Within HSE06 on r²SCAN+rVV10 geometries, an unsupported 6-cation-layer ZrO2 (010) slab cleaved from the monoclinic P21/c phase (NH3 adsorbed on both faces, 1 per 27 Å² on each) (remark: not checked against measurements; sensitive to the arrangement of H; the k-mesh can miss a band edge) is found to have an ionisation energy (mean of both faces) of 6.94 eV, an electron affinity (mean of both faces) of 1.97 eV and a computed band gap (counting any surface states) of 5.0 eV.
Within one-shot HSE06 on r²SCAN+rVV10 orbitals and geometries, a free-standing (101) slab of polar orthorhombic (Pca21) Hf0.5Zr0.5O2 with 12 cation layers (polar c axis, layer-by-layer Hf/Zr ordering, no adsorbates) (remark: not checked against measurements; it may have no barrier to the lower form; only metastable; the k-mesh can miss a band edge) is found to have an ionisation energy (polarization's positive face) of 4.13 eV, an ionisation energy (polarization's negative face) of 7.48 eV, an electron affinity (polarization's positive face) of 1.45 eV, an electron affinity (polarization's negative face) of 4.80 eV and a computed band gap (counting any surface states) of 2.7 eV.
a free-standing (101) slab of polar orthorhombic (Pca21) HfO2 with 8 cation layers (spontaneous polarization along c, positive termination takes up 2 OH⁻ and negative termination 2 H⁺, both per 36 Å²) was studied in one-shot HSE06 on r²SCAN+rVV10 orbitals and geometries (remark: not checked against measurements; sensitive to the arrangement of H; the k-mesh can miss a band edge), where its ionisation energy (polarization's positive face) equals 6.02 eV, its ionisation energy (polarization's negative face) equals 6.02 eV, its electron affinity (polarization's positive face) equals 1.22 eV, its electron affinity (polarization's negative face) equals 1.22 eV and its computed band gap (counting any surface states) equals 4.8 eV.